compound; space group; functional; result
Ba2In6Ga3; P-62m; r2SCAN meta-GGA; "reflectance at a wavelength of 450 nm 66 %; reflectance at a wavelength of 550 nm 63 %; reflectance at a wavelength of 633 nm 64 %; reflectance at a wavelength of 650 nm 64 %"
RhCuGe2; Pmc21; r2SCAN meta-GGA; "ε_1 at 633 nm -0.02; Im(ε) at 633 nm 22"